Calculated properties

- Al5N2As2Sb [R3m]: PET-OMAD-S (machine-learned potential) bulk modulus B_0 77 GPa
- Rh2 Sc3 [P-3m1]: PBEsol bulk modulus B_0 111 GPa
- Ag5 W1 [R32]: SevenNet-0 (machine-learned potential) bulk modulus B_0 108 GPa
- Ba2Cd3Ge [R-3m]: r2SCAN bulk modulus B_0 38 GPa